DFT (LDA) gives the (11-20) facet of CrCuS<sub>2</sub> (R3m) (3.5-Å-thick slab) a magnetic moment of 0.8 μ_B/atom. DFT (LDA) predicts that Cl<sub>6</sub>Li<sub>2</sub>Re (R-3) has a magnetic moment of 0.3 μ_B/atom. DFT-PBE predicts that a (100) slab of CoGeRuSi (thickness ≈ 14 Å, indices referred to the ordered cell) has a magnetic moment of 0.1 μ_B/atom. DFT-PBE predicts that dhcp Co (P63/mmc) has a magnetic moment of 1.6 μ_B/atom. Experiment gives Co (phase not stated) a saturation moment per atom of 1.72 μB (saturation, low temperature). DFT-PBEsol gives the (11-20) surface of AgCrSeTe (R3m) (3.8 Å film) a magnetic moment of 0.8 μ_B/atom. rev-vdW-DF2 gives a two-dimensional structure of rhombohedral Br<sub>3</sub>Cr (number of layers: 3) a magnetic moment of 0.8 μ_B/atom. DFT-PBEsol predicts that the (110) surface of VPtSi (F-43m) (10.2 Å film) (remark: doubtful) has a magnetic moment of 0.2 μ_B/atom. DFT-PBEsol gives the (11-20) facet of CrNaS<sub>2</sub> (P-3m1) (3.5-Å-thick slab) a magnetic moment of 0.8 μ_B/atom. DFT-PBEsol gives the (1 1 0) facet of Fe<sub>2</sub>MnSi (Fm-3m) (5.8-Å-thick slab) a magnetic moment of 0.5 μ_B/atom. DFT-PBEsol gives Co<sub>3</sub>Ge<sub>2</sub>Nb<sub>3</sub>Si (P-62m) a magnetic moment of 0.2 μ_B/atom. DFT-PBEsol predicts that the (11-20) surface of CoAl (P-6m2) (8.1 Å film) has a magnetic moment of 0.3 μ_B/atom. RPBE gives O<sub>6</sub>RuSnSr<sub>2</sub> (I4/m) a magnetic moment of 0.2 μ_B/atom.